Simulation summary

Formula	System	Theory	Binding energy (isolated defects minus complex) for C_O^+4 + Ca_Hf^-2 ⇌ (C_O-Ca_Hf)^+2 [eV]	Binding energy (isolated defects minus complex) for C_O^+2 + Ca_Hf^-2 ⇌ (C_O-Ca_Hf)^0 [eV]	Binding energy (isolated defects minus complex) for C_O^+1 + Ca_Hf^-2 ⇌ (C_O-Ca_Hf)^-1 [eV]	Binding energy (isolated defects minus complex) for C_O^-1 + Ca_Hf^-2 ⇌ (C_O-Ca_Hf)^-3 [eV]	Binding energy (isolated defects minus complex) for C_O^-2 + Ca_Hf^-2 ⇌ (C_O-Ca_Hf)^-4 [eV]
m-HfO2	C_O–Ca_Hf complex	PBE0	2.58	1.69	1.02	-0.54	-1.66